Simulation summary

Q: What does rVV10 give for ZnWSe4 [C2/c, #15]?
A: The Se-site bond distance averaged over the first neighbor shell is 2.544 Å.